| crystal | symmetry | case | functional | remark | result |
|---|---|---|---|---|---|
| hafnium niobium tungsten carbide HfNb3WC5 | R3m, rhombohedral | point defect Zr_W, 1 out of 4 | r2SCAN+SOC | - | density of states within about 0.4 eV of the Fermi energy 0.285 states/eV per atom |
| ScHfGa6 | P4/mmm | - | v2-sregTM | - | density of states within about 0.4 eV of the Fermi energy 0.325 states/eV per atom |
| D019 Ti3In | P63/mmc | Na substituting for Ti, 1 in 18 | HSE | - | substitution energy E_sub 2.13 eV |
| Cd5ZnS3Se3 | Pm | neutral Cd vacancy (site 4 of 5), 24-atom cell | HSE | doubtful: the run may have ended in a false, metastable or unconverged electronic or spin state | theoretical maximum bandgap in the neighbourhood of the Fermi energy 1.838 eV; theoretical energy gap between occupied and unoccupied states 0.000 eV |
| Pt4Ni3Ga | I4/mmm | - | PBEsol+DMFT | - | maximum long-time d-shell magnetic moment in the paramagnetic phase 0.375 μ_B; largest instantaneous d-shell magnetic moment 1.061 μ_B; quasiparticle mass enhancement 1/Z 1.752 |
| ZrFeNiPd3 intermetallic | R3m, rhombohedral | - | r²SCAN | - | ρ_calc 9.424 g/cc; average nearest-neighbor distance ⟨d_NN⟩ 2.616 Å; length of lattice vector a 5.196 Å; unit cell dimension c 11.87 Å; average distance between Ni and its 6 nearest neighbours 2.483 Å; average distance between Pd and its 6 nearest neighbours 2.559 Å |
| V2MoWPd8 intermetallic | I4/mmm, tetragonal | - | GGA-PBEsol | - | density of states within about 0.4 eV of the Fermi energy 0.860 states/eV per atom; ΔE_mix vs. P4/mmm VWPd4 and P4/mmm VMoPd4 -1.749 meV per atom |
| NiAl2 intermetallic | I4/mmm, tetragonal | (100) slab, thickness t = 8.0 Å | r²SCAN | - | work function φ 4.68 eV |
| Cu2CdSiSSe3 | Cm, monoclinic | - | GGA-PBEsol | - | electron band mass 0.09 m_e |
| calcium tin selenide Ca3SnSe4 | P4/mmm, tetragonal | (110) slab, thickness t = 8.8 Å | HSE03 | doubtful: it includes the strain energy of another functional's geometry | surface energy γ 0.35 J/m2 |
| lanthanum manganese zinc nitride La2MnZnN | P4/mmm, tetragonal | point defect Zn_La×, 30 atoms/cell | PBEsol+DMFT | - | maximum long-time d-shell magnetic moment in the paramagnetic phase 3.481 μ_B; largest instantaneous d-shell magnetic moment 3.664 μ_B |
| ordered Ge0.875Si0.125 | Pm, monoclinic | point defect V_Si×, 32 atoms/cell | GGA-PBEsol | doubtful | total spin magnetic moment of the cell 0.146 μ_B; largest local magnetic moment (spin contribution) 0.018 μ_B |
| InBi intermetallic | - | (010)-oriented film, around 8 Å in thickness, indices relative to the ordered structure's axes | r²SCAN | doubtful | work function φ 4.31 eV |
| Cu5Al2 | R-3m | (10-11) surface, 11.5 Å film | GGA-PBEsol | - | theoretical band gap E_g 0.00 eV |
| HfPt4S4Se6 | C2/m | sheet, 2 layers | rVV10 | - | E_vac − E_VBM 5.49 eV |
| Co2AgAl intermetallic | P-6m2, hexagonal | (11-20) slab, thickness t = 8.0 Å | r2SCAN+rVV10 | doubtful: it includes the strain energy of another functional's geometry | surface energy γ 1.69 J/m2 |